DFT results

Task: estimate the LAK result for Os2LaSi2 (space group #139) (geometry optimized at the r²SCAN level).
Answer: Sharvin conductance per unit area through the (001) plane 0.622 ×10¹⁵ S/m², Sharvin conductance per unit area through the (100) plane 0.384 ×10¹⁵ S/m², Sharvin conductance per unit area through the (110) plane 0.386 ×10¹⁵ S/m², Sharvin conductance per unit area through the (101) plane 0.432 ×10¹⁵ S/m² and Sharvin conductance per unit area through the (111) plane 0.393 ×10¹⁵ S/m²

Q: What does optB88-vdW//rev-vdW-DF2 give for CH3CH(CH3)NCHCNC(CH2)CH3_ad → CH3CH(CH2)NCHCNC(CH2)CH3_ad + H_ad on δ-Ni2Si (100) (Ni-terminated, axes b < a < c) (remark: not checked against measurements)?
A: The surface reaction energy ΔE, each adsorbate in its own cell is 0.63 eV.

Q: What does r²SCAN give for wurtzite ZnO with Be on 8.33% of the cation sites ((0001) film at -2% biaxial strain, one quasi-random Zn44Be4O48 cell) (remark: the same calculation in r2SCAN+rVV10 missed its lab check)?
A: The basal-plane high-frequency permittivity ε_∞,11, 3 ∥ c is 4.11 and the ε_zz^∞ (z ∥ c) is 4.28.

Q: What does rev-vdW-DF2 give for dissociation of adsorbed cyclo[CH(O)CHCHCHCHCH] into cyclo[CCHCH(O)CHCHCH]* and H* on Ir(211) (remark: not checked against measurements)?
A: The surface reaction energy ΔE, each adsorbate in its own cell is 0.23 eV.

Q: What does rev-vdW-DF2 give for atomic Si adsorbed on Ru(0001) precovered with 15.7 Si per nm² (1.02 nm² cell) (remark: the layer is metastable)?
A: The shortest bond from adsorbate Si to surface Si is 2.43 Å.

Task: estimate the r²SCAN+rVV10//rev-vdW-DF2 result for the reaction CH3NH2* → CH3* + NH2* on Si-terminated tetragonal WSi2(112) (remark: not checked against measurements).
Answer: surface reaction energy ΔE, each adsorbate in its own cell -1.39 eV

Task: estimate the r²SCAN result for an O atom (neighbours Ga at 1.84 Å (which has 4 O), Ga at 1.84 Å (4 O), Zn at 2.03 Å (4 O); 2.49 Å from the defect) at interstitial H (charge 0; as H on metal; nearest metals Zn at 1.7 Å, Zn at 1.8 Å, Ga at 3.2 Å, Ga at 3.3 Å and Ga at 3.3 Å) in amorphous Ga-Zn mixed oxide with a molar Ga-to-Zn ratio of 1:1 (remark: a learned potential made the glass; the structure isn't a minimum in HSE06; this form is never the stable one in HSE06).
Answer: local s spin magnetization inside the PAW sphere 0.004 electrons and p-projected spin density integrated over the atomic PAW sphere 0.061 electrons

Task: estimate the HSE06 on r²SCAN geometries result for a Ga atom (bonded to 4 O; 2.36 Å from the defect) at interstitial H (charge +1; as a hydroxyl; nearest metals Ga at 2.4 Å, Ga at 2.6 Å, Ga at 2.6 Å, Ga at 2.8 Å and Ga at 3.4 Å) in amorphous Ga-Zn mixed oxide with a molar Ga-to-Zn ratio of 5:1 (remark: such values missed their lab check; a learned potential made the glass; includes a lasting rearrangement of the glass).
Answer: ⁷¹Ga QCC (C_Q) -19.0 MHz